{"compound": "NHN* dissociation to NH* + N* at the (10-15) surface of ruthenium", "method": "rev-vdW-DF2", "remark": "not checked against measurements", "ΔrE for separately adsorbed species [eV]": -1.22}
{"compound": "Si2H6* → SiH3SiH2* + H* on Mo(110) precovered with 8.0 O/nm²", "system": "1.12 nm² surface supercell", "method": "r²SCAN+rVV10//rev-vdW-DF2", "remark": "not checked against measurements; the layer rearranges into a higher form than its reference, and a lower one may exist; an adsorbate has partly split; an adsorbed state may be short-lived; it may split as it lands", "ΔrE for separately adsorbed species [eV]": -0.33}
{"compound": "methylated amorphous SiO2 with 2.8 Si-CH3/nm² and 1.4 OH/nm² (model of SiOCH)", "system": "reaction Ru(chd)(CO)3 → Ru(chd)(CO)2* + CO (Ru(chd)(CO)3 = tricarbonyl(1,3-cyclohexadiene)ruthenium), 1.45 nm² surface unit cell", "method": "optB88-vdW//r²SCAN+rVV10", "remark": "not checked against measurements; one patch of a glass that a learned potential made; the slab may have a lower form", "energy change of reaction from isolated reactants to adsorbed products [eV]": 0.41, "ΔE_rxn (separated reactants → separated products) [eV]": 0.81, "ΔE_des (gaseous product) [eV]": 0.40}
{"compound": "bare (110) face of tungsten", "system": "reaction Mo(cht)(CO)3 → C10H7MoO3* + H* (by C-H scission; Mo(cht)(CO)3 = tricarbonyl(cycloheptatriene)molybdenum), 1.13 nm² surface unit cell", "method": "r²SCAN+rVV10", "remark": "not checked against measurements", "ΔE_rxn (separated reactants → adsorbed products, surface annealed) [eV]": -7.28}
{"compound": "the reaction cyclo[C(CHC)CHCHCHCH]* → CHCHCHCHCCHC* on Rh(111)", "method": "r²SCAN+rVV10//rev-vdW-DF2", "remark": "not checked against measurements; the slab's lower magnetic state isn't used", "ΔrE for separately adsorbed species [eV]": 0.23}
{"compound": "IrH(ad) + H(ad) → Ir(ad) + H2(ad) on Ir(111)", "method": "optB88-vdW//rev-vdW-DF2", "remark": "this method puts whole depositions too far uphill", "ΔrE for separately adsorbed species [eV]": 0.94}